Simulation summary

Within HSE06, AuCoS$_2$ (space group P6$_3$/mmc) is found to have an electron effective mass of 0.55 mₑ. ordered CaOBr$_{0.5}$Cl$_{0.5}$ (space group C2/m) was studied in optB88-vdW (remark: doubtful), where its electron effective mass equals 1.42 mₑ. NaO$_3$Zr (space group C2/m) was studied in HSE06 (remark: doubtful), where its electron effective mass equals 1.20 mₑ. Within GAM, As$_2$LuNaO$_6$ (space group R3) is found to have an electron effective mass of 0.95 mₑ. MgLi2SnSe3Te (space group Cm) was studied in WC, where its electron effective mass equals 0.22 mₑ. Cl$_6$Pb$_2$V (space group C2/m) was studied in r2SCAN+rVV10, where its electron effective mass equals 0.98 mₑ. Ba4CaS5 (space group I4/mmm) was studied in r2SCAN, where its electron effective mass equals 0.47 mₑ. F$_4$InKTl$_2$ (space group Pm) was studied in r2SCAN, where its electron effective mass equals 0.62 mₑ. Within LDA, AsKLi$_2$ (space group R-3m) is found to have an electron effective mass of 0.17 mₑ. O$_4$PtSn (space group I4$_1$md) was studied in r2SCAN, where its electron effective mass equals 0.46 mₑ. Within r2SCAN, AsB$_4$N$_2$P (space group Pmm2) (remark: doubtful: the gap is so narrow that the bands may be inverted) is found to have an electron effective mass of 0.28 mₑ. Br$_4$VZn (space group C2/m) was studied in r2SCAN+D3(BJ) (remark: not the ground state), where its electron effective mass equals 0.61 mₑ.